## Y at an Cu site in a-Cu50Zr50, average over sites
RPBE on r²SCAN geometries results
remark: not checked against measurements; a learned potential made the glass; some hops differ from the host atom's; only 1 site gave a value; sites were chosen for an easy hop of the host's atom
solute–vacancy binding energy for an adjacent Cu vacancy (positive = attraction): -0.35 eV

## Li at an Cu site in a-Cu50Zr50, average over sites
PBEsol on r²SCAN geometries results
remark: not checked against measurements; a learned potential made the glass; only 1 site gave a value; sites were chosen for an easy hop of the host's atom
solute–vacancy binding energy for an adjacent Cu vacancy (positive = attraction): 0.06 eV